At the RPBE at r²SCAN's lattice level, a nearest-neighbor P_N–P_N pair in alpha-GaN (charge +2, Cs symmetry, local vibrational mode: the 3rd highest of 4, in a phonon gap) (remark: its lab check passed, but had no case like this) shows a vibrational frequency in the harmonic approximation of 439 cm^-1.

According to RPBE + defect scattering theory, N at a vacancy of Ni near Ni on Al's site in intermetallic Ni₂Al₃ [No. 164] (in place of one Al atom on the 2d site) (remark: not checked against measurements; another form has nearly the same energy) has a Tr(Δρ_0)/(3c) (c → 0) of 38.4 μΩ cm per at.%.

According to r²SCAN+rVV10, the reaction Ga* + 3 F* + 2 N2H4(g) → Ga vacancy + GaF3(N2H4)2(g) at a top Ga atom (originally bonded to 5 F) on GaF₃(01-12) surface at its five-coordinated site (in-plane supercell area: 2.01 nm2) (remark: not checked against measurements) has an overall energy of reaction per atom etched of 1.80 eV.

According to TASK, an O vacancy near the interface of SiO2 on Si3N4 (model 2) (0.6 Å into the amorphous SiO2 from interface 1, at a site bonded to 2 Si) (remark: one site in one model; the same calculation in HSE06 missed its lab check) has a Fermi level above the amorphous Si₃N₄ VBM at which charge states +2 and 0 have equal formation energy of 0.41 eV and a Fermi level above the amorphous Si₃N₄ VBM at which charge states 0 and -1 have equal formation energy of 3.12 eV.

According to rev-vdW-DF2, the band of the symmetric C-H stretch of CH3 bonded to N (4 modes per cell) at the reacting site after the step O-Mo(NMe2)3* → O-MoH(NMe2)2* + MeN=CH2 (earlier: Mo(NMe2)4 binds at O-H and loses NMe2 as HNMe2) on hydroxylated α-cristobalite SiO₂(101) (single silanols, 4.9 OH/nm²) (slab model with a cell area of 1.6 nm²) (remark: the product may have lower forms) has a mean internuclear distance r of the bonds taking part in the stretch of 1.106 Å.

At the RPBE//rev-vdW-DF2 level, the decomposition of MoBr* to Mo* and Br* on the (110) surface of Mo₃Si, Si-terminated and precovered with 14.8 Si per nm² (periodic surface cell of 1.35 square nanometres) (remark: the surface itself rearranges; the layer has a lower arrangement that the search missed; the layer rearranges into a higher form than its reference, and a lower one may exist) shows an E_TS − E_IS, with the adsorbed reactant as initial state of 0.64 eV and a reverse activation barrier from the separately adsorbed products of 0.01 eV.

According to HISS, In substituting for Hf near the a-HfO₂/a-InGaZnO₄ interface (depth 5.7 Å in a-HfO₂ from interface 1, CN(O) = 7, E_F at the a-InGaZnO₄ VBM, chemical potentials from tetragonal In and hcp Hf) (remark: one site in one model; not converged with the cell's size; a hybrid's energy for a metal is a doubtful reference; not checked against measurements) has a formation energy, charge state +1 of 5.08 eV.

According to ωB97M-V/C-PCM//B3LYP-D4, the transformation of Si(OH)₃(Si(GeH₃)₂(SiH₃)) into SiF(OH)₃ and SiH(GeH₃)₂(SiH₃) by reaction with HF under aqueous conditions (1 M undissociated species in pure water, implicit solvent only) (remark: checked against only a few measurements) has a ΔG_rxn at 25 °C of -150.6 kJ/mol.

According to r²SCAN+rVV10, one N2 molecule in amorphous phase of Y₂Si₂O₇ (static, min.-energy site, 1 cell, d(center–nearest atom) = 2.34 Å in pristine glass, min. contact d(N···O) = 2.45 Å) (remark: a learned potential made the glass) has a highest harmonic vibrational wavenumber of the guest in the rigid glass of 2470 cm^-1, a guest harm. vib. freq. (2nd highest, glass fixed) of 320 cm^-1, a harmonic vibrational frequency of the guest's 3rd highest mode with the glass atoms frozen of 280 cm^-1, a 4th highest harmonic frequency of the guest (host atoms fixed) of 250 cm^-1, a 5th highest harmonic frequency of the guest (host atoms fixed) of 240 cm^-1 and a 6th highest harmonic frequency of the guest (host atoms fixed) of 110 cm^-1.

According to HSE06, a nearest-neighbor N_O–Nb_Sn pair in tetragonal rutile SnO₂ (energetically preferred configuration in each charge state) (remark: not checked against measurements) has a hydrostatic strain-induced shift in formation energy for charge state q = 0 at ΔV/V = -1.5% of 1 meV, a hydrostatic strain-induced shift in formation energy for charge state q = 0 at ΔV/V = +1.5% of 0 meV, an E_form(ε_biax = -2%) − E_form(ε_biax = 0), (001) plane, q = 0 of 30 meV, an E_form(ε_biax = +2%) − E_form(ε_biax = 0), (001) plane, q = 0 of -26 meV, a strain-induced shift in formation energy for charge state q = 0, uniaxial stress along [100], ε = -1% of 3 meV and a strain-induced shift in formation energy for charge state q = 0, uniaxial stress along [100], ε = +1% of -3 meV.

According to LC-ωPBE-D3(BJ)/SMD//B3LYP-D4, the reaction of aqueous HF₂⁻ with Si(SiH₃)₃-Br (a cluster model of Si after halogen etching) that breaks the Si-Br bond (4 added explicit waters, c(etchant) = 1 mol/L, along the associative path) (remark: this method missed its lab check; rough, as its top isn't a saddle) has a ΔG‡ at 25 °C (maximum rise in G from the reactants or any prior minimum) of 24.3 kJ/mol and a lg(k/s⁻¹) per bond from Eyring theory at 25 °C and c(etchant) = 1 mol/L of 8.5.

At the transition-state theory on r²SCAN+rVV10 level, the reaction C2H5* → H* + C2H4(g) (β-hydride elimination; the group's β H atom goes to the Si atom that bore the alkyl) at the two atoms of one dimer (Si-C2H5 and Si-H) on otherwise H-covered 3C-SiC(001)-2×1 (1.52 nm² cell) (remark: not checked against measurements; a lower path may exist; other bonds change too) shows a log10(k/s⁻¹) at 1100 °C of 0.2, a log10(k/s⁻¹) at 1350 °C of 2.2 and a log10(k/s⁻¹) at 1600 °C of 3.7.

At the HISS level, H interstitial near the o-HfO₂(100)/a-Al₂O₃ interface (6.3 Å deep on the o-HfO₂ side of interface 2, +1 charge state bonded to 1 O, -1 charge state bonded to 2 Hf) (remark: one site in one model; the H stays a proton, with its electrons on the stack's own atoms; its depth differs with its charge; the same calculation in HSE06 missed its lab check) shows a Hubbard U of the defect level, U_eff, with q = 0 as the middle charge state of -3.61 eV.

According to harmonic transition-state theory on RPBE//rev-vdW-DF2, the reaction Rh(EtCp)(chd)* → Rh(chd)* + (EtCp)* on Rh(111) precovered with 7.6 O per nm² (1.57 nm² cell, chd: 1,3-cyclohexadiene) (remark: the layer rearranges into a lower form than its reference; includes a transfer of charge that depends on the cell, and is probably overstated; the layer has a lower arrangement that the search missed; counts from the reactant's rearranged layer; the top may be too high, as its layer is in a higher form than the reactant's; the search may have missed a lower arrangement of the layer; DFT didn't follow the whole path; may be too fast, as any rise to the separated fragments isn't counted) has a log10 k_fwd (s⁻¹) at 200 °C of -11.9, a log10 k_fwd (s⁻¹) at 300 °C of -7.8 and a log10 k_fwd (s⁻¹) at 400 °C of -5.0.

According to r2SCAN, a Zn atom (bonded to 5 O and 1 H; to 6 O without the defect; 2.17 Å from the defect) at interstitial H (charge -1; as H on metal; nearest metals Ga at 1.5 Å, Zn at 2.2 Å, Ga at 2.7 Å, Ga at 3.0 Å and Ga at 3.3 Å) in a-GaZnO (Ga:Zn = 5:1) (remark: not checked against measurements; a learned potential made the glass; usually not the lowest form at this charge; includes a lasting rearrangement of the glass; without the cell's charged background, about 0.2 eV higher per unit of positive charge; with the core hole its sign may differ) has a Zn 1s XPS binding energy shift (initial-state approximation) referenced to the mean of all Zn sites in the defect-free film of 0.11 eV and a Zn 1s binding energy shift in the initial-state approximation, relative to the same atom without the defect of 0.57 eV.

At the HSE06 level, interstitial hydrogen in amorphous indium tungsten oxide (In:W = 5:1) (165-atom supercell, sample 1, E_F at the CBM, referenced to ½H₂) (remark: a learned potential made the glass; the activation energy is too high, to judge by measurements on In-Ga-Zn oxides) shows a formation plus migration energy for long-range diffusion, from the lowest-energy site, charge state +1 of 0.39 eV.

According to PBEsol on HSE06 geometries, a nearest-neighbor Si_Ga–V_P pair in 3C-GaP (charge -1, spin 1/2, about C1 symmetry, nucleus: P with 4 Ga at 2.35 to 2.40 Å, 2.4 Å from the atom with the most spin, mean of 2 alike) (remark: a lower, rearranged state exists; the isotropic part lacks core polarization; in a test radical the isotropic part was over 25% off the all-electron value) has a ³¹P isotropic hyperfine interaction a_iso of 94.3 MHz and a ³¹P anisotropic hyperfine coupling constant b (A∥ = a + 2b) of 11.4 MHz.

According to RPBE, Fe_3 on O-terminated TiN(111), O filling every site of the next N layer (lowest-energy geometry found, no chemical reaction with the support) (remark: the same calculation in r2SCAN+rVV10 missed its lab check; rests on an intact structure that is metastable against reacting with the surface; an idealized termination) has a cluster binding energy per atom vs. separated adatoms on the surface (positive = bound) of 0.07 eV, an adatom detachment energy (one atom, final state an isolated adatom) of 0.54 eV, a formation energy per atom with respect to bulk metal of 1.90 eV and a mean adsorption energy per atom relative to free atoms (positive = exothermic) of 2.37 eV.

At the r²SCAN ΔSCF level, an O atom (bonded to 3 Hf at 1.97 to 2.28 Å; 2.5 Å from the defect's centre; 4.2 Å into the amorphous HfO2 from the electrode's outer plane) at an O vacancy (2.2 Å into the amorphous HfO2 from the electrode's outer plane) in a stack of amorphous HfO2 between TiN(001) electrodes (remark: atoms' shifts narrowly missed their lab check; one small model of the interface; the stack has a lower, rebuilt form; includes a wider rearrangement of the stack; atoms move off their sites; the shift's zero is unsure by a few tenths of an eV) shows an O 1s binding energy minus its average over sites 3 to 5.5 Å from the metal in amorphous HfO₂ without the defect of 0.46 eV.

According to LAK with a full core hole on r²SCAN geometries, an O atom (neighbours Ga at 1.81 Å (which has 5 O), Ga at 1.89 Å (5 O), Ga at 1.95 Å (5 O)) in amorphous In-Ga-Zn-O (In:Ga:Zn = 1:4:1) (undefected host, quenched structure no. 8, broadening width 1 eV, energies corrected to reproduce the experimental peak in ZnO) (remark: not checked against measurements; a learned potential made the glass) has an O K-edge σ_abs at peak 1 of 3 of 0.81 Mb, an O K-edge absorption cross section at the 2nd of 3 peaks of 0.96 Mb and an O K-edge XAS peak height (absolute cross section, 3rd of 3 peaks) of 0.76 Mb.

At the r²SCAN+rVV10 level, an O vacancy near the interface of a-SiO₂ on ML MoS₂ (at a depth of 6.1 Å in amorphous SiO₂ from interface 1, 2-fold coordinated by Si) (remark: one site in one model; a metastable level in HSE06; the same calculation in HSE06 missed its lab check) shows a trap energy above the valence band of 1L MoS₂, +2/+1 transition of 0.19 eV.

According to DD-RSH-CAM, Bi_S in ordered GeSe₀.₇₅S₀.₂₅ [No. 2] (ordered alloy) (remark: may be too deep; spin-orbit coupling matters here, and is left out; this method missed its lab check) has a charge-state transition level (0/-) referenced to the VBM of 0.48 eV and a charge-state transition level (0/-) under the CBM of 0.93 eV.

According to optB88-vdW//rev-vdW-DF2, the formation of CH₃* and SiH₃* from SiH₃CH₃* on the Ni/Si-terminated (111) facet of NiSi already carrying 2.6 Si adatoms per nm² (periodic surface cell of 1.16 square nanometres) (remark: the same calculation in rev-vdW-DF2 missed its lab check on clean surfaces' barriers; the clean surface was searched harder than the layer; it binds differently on the clean surface) has a transition-state destabilization relative to the clean surface, both energies referenced to the gas (positive = less stable) of 0.18 eV.

At the HSE06 level, a Ge dangling bond (backed by three Ge) with added F near the interface of GeO2 on Ge(001) (model 2) (d_int = 2.3 Å (in Ge, from interface #1)) (remark: one site in one model) shows a total spin magnetic moment (q = 0) of 0.00 μ_B, a shortest bond length of the F atom, to Ge, charge state 0 of 1.770 Å and a partial charge of the fluorine atom from intrinsic atomic orbitals, charge state 0 of -0.53 e.

At the PBEsol ΔSCF on r²SCAN+rVV10 geometries level, a surface O atom (bonded to H and Al, and to Zr of the adsorbate; 0.5 Å below the adsorbate-free surface's top heavy atom) beside reacted ZrCp(NMe2)3 (turned into C11H24N3Zr (with H from the slab, on O)) on amorphous Al₂O₃ bearing 7.2 OH groups per square nanometer (at a coverage of 0.45/nm²) (remark: its lab check passed, but had no case like this; one small patch, and a learned potential made the glass; the surface is metastable, as it has a lower form; other products may be lower) shows an O 1s core-level binding energy (CLBE, from the surface's pre-adsorption vacuum level, aligned to one measured peak) of 537.07 eV and an E_B(O 1s) − E_B(substrate O 1s) of 1.03 eV.

According to PBEsol, Mg diffusion along the coincidence interface of Ir(111) with Ti-terminated TiN(111) (matched at 16:13 surface cells, rotated by 13.9°, TiN strained by 0.8% and 0.8%) (remark: the same calculation in r2SCAN missed its lab check; an idealized interface) has an energy of substitutional Mg relative to the lowest-energy Mg configuration there of 0.00 eV.

At the r²SCAN+rVV10 level, a 6-atom magnesium cluster supported on monolayer PtSe₂ in the 1T phase (not reacted with the substrate) (remark: this method missed its lab check; a larger cell may hold a lower, longer shape; rests on an intact structure that is metastable against reacting with the surface; the flat form isn't level) shows a heaped or upright minus flat-lying energy difference of -0.31 eV.

At the r2SCAN level, a freestanding [110]-oriented nanowire, 0.79 nm in diameter, of intermetallic Al₃Zr [No. 139] (D0_23, 16-atom axial repeat (Al₁₂Zr₄), T = 300 K, axial transport) (remark: not checked against measurements; magnetic here, unlike the bulk, perhaps spuriously; another spin state competes) shows a ballistic conductance of 2.49 G₀, a ballistic electrical conductance divided by cross-section area of 0.397 ×10¹⁵ S/m², a per-area ballistic conductance ratio (G/A)/(G/A)_bulk of 0.923, a fraction of bulk conductivity at the same constant scattering time of 0.423 and a majority-spin ballistic conductance fraction G_maj/(G_maj + G_min) of 57 %.

According to r2SCAN, Auᵢ in zinc-blende AlAs [No. 216] (in the most stable geometry along its diffusion pathway) (remark: a rival form or path lies close; not checked against measurements) has a relaxation volume (charge state +1, electron reservoir at the VBM) of 19.0 Å³ and a defect relaxation volume in charge state +1 at E_F = E_CBM of 15.8 Å³.

According to r²SCAN with a full core hole, the mean spectrum of 64 random O atoms in a-InGaZnO₄ obtained at a quenching rate of 3 K ps⁻¹ (undefected, smeared by 1 eV, with the energy correction that puts the ZnO peak at its measured position) (remark: such values missed their lab check; a learned potential made the glass) has a X-ray absorption onset E_onset at the O K edge (0.25 Mb criterion) of 532.08 eV, an absorption-weighted mean photon energy ⟨E⟩ at the O K edge from 528 to 548 eV of 538.54 eV and a position of the only O K-edge absorption peak of 534.5 eV.

According to r2SCAN, a Ga atom (bonded to 5 O; 3.66 Å from the defect) at an O vacancy (charge +2; the missing O was bonded to 2 In, 1 Ga and 1 Zn; nearest metals In at 2.3 Å, In at 2.5 Å, Ga at 2.5 Å, Zn at 2.5 Å and In at 3.3 Å) in amorphous In-Ga-Zn-O (In:Ga:Zn = 1:2:1) (remark: not checked against measurements; a learned potential made the glass; without the cell's charged background, about 0.2 eV higher per unit of positive charge; with the core hole its sign may differ) has a Ga 1s XPS binding energy shift (initial-state approximation) referenced to the mean of all Ga sites in the defect-free film of 0.11 eV and a Ga 1s binding energy shift in the initial-state approximation, relative to the same atom without the defect of 0.24 eV.

At the HSE06 level, Si_S in 1T-HfS₂ (remark: a charge may not be stable) shows a charge-state transition level (0/-) referenced to the VBM of 1.49 eV, a charge-state transition level (0/-) under the CBM of 0.37 eV, a charge-state transition level (-/2-) referenced to the VBM of 1.70 eV and a charge-state transition level (-/2-) under the CBM of 0.16 eV.